At the r²SCAN+SOC level, the (110) surface plane of tetragonal Mo-Ir-Al compound MoIr2Al in P4/mmm, #123 (8.0 Å slab) shows a surface energy γ of 2.9 J/m^2.
According to DFT (r2SCAN), P substituting for N in Zr4BN2 in P21/m (1 in 8) has a substitution energy E_sub of 2.1 eV.
According to DFT (PBEsol), the point defect Ni_Pt in cubic Rh-Pt compound Rh7Pt in Fm-3m, #225 (sublattice concentration 1/4) has a substitution energy E_sub of 0.3 eV.
According to HSE12s, the (11-20) surface plane of rhombohedral RbCsHCl in R3m, #160 (4.5 Å slab) has a computed band gap of 3.7 eV.
At the DFT (LDA) level, the (100) surface of Mg2Cd3Se2Te3 in Imm2 (8.9 Å film) (remark: doubtful: the cells may differ in a second way, such as a distortion that only some of them made, so their differences needn't come from the stated change) shows a CBM depth below vacuum of 4.0 eV.
At the HSE06+D3 level, a free-standing 2D crystal of trigonal ZnB2C8N8 (zinc tetracyanoborate) in P-3m1, #164 (1 monolayer) shows a computed band gap of 6.9 eV.
According to DFT (r2SCAN), CsCuTiSe3 in P21/m has an optical transition energy (median) of 3.106 eV.
At the HISS level, HfTi3Mo4C8 in P-1 shows an average DOS within approximately ±0.4 eV of the Fermi level of 0.210 states/eV per atom.
At the DFT (r2SCAN) level, the neutral point defect Si_W in tetragonal zirconium tungsten cobalt silicide (ZrWCoSi2) in I-4m2, #119 (25-atom simulation cell) shows an average outward relaxation of the first-neighbor shell around the defect of -0.091 Å and a maximum host-atom displacement Δr_max of 0.188 Å.
At the r²SCAN+SOC level, orthorhombic TiZrAs2Te2 in Imm2, #44 shows an average DOS within approximately ±0.4 eV of the Fermi level of 0.214 states/eV per atom.
At the DFT (PBEsol) level, the (010) surface of BaCu2Ga5 in Immm (10.6 Å film) shows a surface energy γ of 1.0 J/m^2.
At the DFT (PBEsol) level, tetragonal Ir-Co-Ga compound IrCoGa2 in P4/mmm, #123 shows a bulk modulus B of 216 GPa.